Crystal; Space group; Functional; Result
TaAc2KO6; C2/m; DFT-r2SCAN; "electron effective mass mn* (density of states) 3.1 m_e; effective density of states in the conduction band at 300 K 1.4e+20 cm^-3; energy separation to the next conduction band 0.16 eV; hole eff. mass 4.9 m_e; valence-band density-of-states effective mass 9.9 m_e; effective density of states at the valence band edge at 300 K 7.8e+20 cm^-3"
AuAgCuPd; P4mm; DFT-r2SCAN; "unsigned quadrupole coupling constant (QCC) of Cu 1.71 MHz; highest-frequency Cu NQR line 0.855 MHz; silver electric field gradient (Vzz) -1.77 ×10²¹ V/m²; EFG asymmetry (Ag) 0.00"
PrAu3Al7; R-3c; DFT-r2SCAN; density of states at the Fermi level 0.18 per eV per atom
PaLi7O6; P1; DFT-r2SCAN; "E_above_hull 0.0 meV atom⁻¹; atomization energy per atom 4.97 eV per atom; calculated density 4.40 g/cm³; E_form (SOC) -2.520 eV per atom"
RaErAgTe3; Cmcm; r2SCAN+rVV10; "hole effective mass along the a axis 0.24 m_e; effective mass of holes in the c direction 0.65 m_e; b-axis hole effective mass 0.87 m_e"
half-Heusler PtGdSb; -; DFT-r2SCAN; magnitude of the Gd spin magnetic moment with spin-orbit coupling 7.01 Bohr magnetons
RuP3O9; P-1; DFT-r2SCAN; "elastic constant C24 -6.4 GPa; elastic constant C25 -13.2 GPa; elastic constant C26 1.0 GPa; elastic constant C34 9.4 GPa; elastic constant C35 -15.3 GPa; elastic constant C36 -6.7 GPa"
Zn3Co4Nb2; C2/m; DFT-r2SCAN; "rigidity modulus 75.3 GPa; Young modulus 196 GPa; Poisson's ratio 0.30; calculated density 8.64 g/cm³; bulk modulus 164 GPa; universal anisotropy 1.9"
Hf6RuSb2; P-62m; DFT-r2SCAN; "bare intraband plasma frequency ħω_p 3.24 eV; smallest principal Drude plasma energy ħω_p 1.78 eV; ħω of the lowest plasmon 18.36 eV; opaque-surface solar absorptance α_sol 44 %; T_vis of a 10 nm film 23 %; bandwidth of hyperbolic dispersion 0.00 eV"
IrCuRb2Cl6; P-3m1; r2SCAN+rVV10; "Ir–Cl nearest-neighbor distance 2.37 Å; Cu–Cl nearest-neighbor distance 2.50 Å; Rb–Cl nearest-neighbor distance 3.45 Å"
AlZn2La6; Immm; DFT-r2SCAN; "5d-projected local density of states at the Fermi level per eV per lanthanum atom 1.36; 4f-projected local density of states at the Fermi level per eV per lanthanum atom 0.14; 3d-projected local density of states at the Fermi level per eV per zinc atom 0.017; 3p-projected local density of states at the Fermi level per eV per aluminum atom 0.65"
Sn12SrBa3; Pmm2; DFT-r2SCAN; volume per atom 32 Å^3/atom
ReCeB4; Pbam; DFT-r2SCAN; "5d-projected local density of states at the Fermi level per eV per cerium atom 0.18; 4f-projected local density of states at the Fermi level per eV per cerium atom 0.91; 5d-projected local density of states at the Fermi level per eV per rhenium atom 0.56; 2p-projected local density of states at the Fermi level per eV per boron atom 0.063"
PdSc2Ge2; C2/m; DFT-r2SCAN; magnetization M 0.1 μB/atom
GdNaP4O12; P21/c; DFT-r2SCAN; magnetic moment on the gadolinium atom 6.89 Bohr magnetons
LiRbGeBr4; P21/m; r2SCAN+rVV10 shifted to the HSE06 gap; "589 nm index of refraction with vibration direction nearly normal to (001) 1.94; refractive index nb at 589 nm 1.97; refractive index at 589 nm for light polarized at 7° to a 2.07"